Calculated properties

Pb4S2SeTe (C2, No. 5), neutral lead on the tellurium site, relative to the pure elements, supercell of 32 atoms; HSE06 (remark: doubtful: it includes the strain energy of another functional's geometry); E_form: 2.7 eV